Calculated properties

HgTlCl, (100) surface slab, film thickness ~9 Å, plane indexed on the ordered lattice
functional: HISS
calculated min. direct gap: 2.188 eV

monoclinic Ti3C2O (space group #12), Sn(Ti) (site 1 of 2), substituted fraction x = 1/18
functional: HSE
DOS within ~0.4 eV of EF: 0.246 states/eV per atom